Computed values

We ran DFT-r2SCAN on tetragonal In2Pd5Hf (I4/mmm) and found that its average partial charge on hafnium by Bader partitioning is 1.84 e, its average partial charge on palladium by Bader partitioning is -0.58 e and its average partial charge on indium by Bader partitioning is 0.52 e.

We ran DFT-r2SCAN on cubic Al2Ce (Fd-3m) and found that its ħω_p (intraband, unscreened) is 3.41 eV, its unscreened plasma energy (minimum over polarisation directions) is 3.36 eV, its lowest plasmon frequency is 13.65 eV, its total solar absorptance of an opaque surface is 38 %, its T_lum (film thickness 10 nm) is 19 % and its mean imaginary dielectric constant ε₂ due to interband transitions at wavelengths of 800 to 2500 nm is 52.

When trigonal Mn2EuSb2 (P-3m1) is calculated with r²SCAN+rVV10, the Pugh's ductility index (B/G) is 1.67, the vl is 3.67 km/s, the vt is 2.12 km/s, the Debye sound velocity vD is 2.35 km/s, the TD is 234 K and the minimum phonon thermal conductivity is 0.49 W m-1 K-1.

We ran DFT-r2SCAN on monoclinic PbHF3 (P21/m) and found that its NN H–F separation is 1.04 Å and its NN Pb–F separation is 2.50 Å.

We ran r²SCAN+rVV10 on tetragonal Ga2InAg3Se6 (I-4) and found that its energy separation between the two highest valence bands is 0.05 eV.

We ran DFT-r2SCAN on hexagonal K3Nb3O12B2 (P-62m) and found that its bandgap pressure coefficient αP is 20.5 meV/GPa, its calculated band gap volume deformation potential is -3.21 eV and its bulk modulus is 157 GPa.

We ran r²SCAN+rVV10 on triclinic C22H28CoN2O10 (P-1) and found that its nitrogen 2p occupation number per atom is 3.4, its band center ε_2p − E_VBM of occupied N states is -5.20 eV, its hydrogen 1s occupation number per atom is 0.5, its band center ε_1s − E_VBM of occupied H states is -6.81 eV, its cobalt 3d occupation number per atom is 7.2 and its band center ε_3d − E_VBM of occupied Co states is -1.82 eV.

We ran DFT-r2SCAN on recoil-free γ-ray resonance absorption by tin-119 in orthorhombic SnLaS3 (Pnma) and found that its Sn isomer shift relative to CaSnO3 or SnO2 is 2.71 mm/s, its Sn quadrupole splitting is 0.54 mm/s, its Vzz(Sn) is -6.31 ×10²¹ V/m² and its asymmetry parameter of the electric field gradient at Sn is 0.47.

We ran DFT-r2SCAN on monoclinic Au6Ag2Cu (C2/m) and found that its volume-specific absorption cross-section σ_abs/V of a small sphere in H₂O (400–700 nm) is 34 μm²/μm³ and its volume-specific absorption cross-section σ_abs/V of a small sphere in H₂O (700–1350 nm) is 0.97 μm²/μm³.

When trigonal K3VP2O8 (P-3m1) is calculated with r²SCAN+U, the n-type DOS effective mass is 5.6 m0, the effective density of states in the conduction band at 300 K is 3.4e+20 cm⁻³, the splitting between the lowest CB and the next like-spin CB is 1.20 eV, the hole eff. mass is 4.8 m0, the m*_DOS,h is 7.6 m0 and the effective density of states for holes at T = 300 K is 5.3e+20 cm⁻³.

When monoclinic Cu5Pt2Pd5 (C2/m) is calculated with DFT-r2SCAN, the plasma energy ħω_p is 4.53 eV, the root mean square (RMS) electron velocity on the Fermi surface is 3.95 ×10⁵ m/s, the product of resistivity and mean free path is 11.2 ×10⁻¹⁶ Ω m², the minimum plasma frequency is 3.73 eV, the max. plasma freq. is 4.93 eV and the ρ0λ along the best axis is 8.80 ×10⁻¹⁶ Ω m².

We ran DFT-r2SCAN on orthorhombic IrRu5Hf6 (Immm) and found that its average partial charge on hafnium by Bader partitioning is 1.60 e, its average partial charge on ruthenium by Bader partitioning is -1.52 e and its average partial charge on iridium by Bader partitioning is -2.04 e.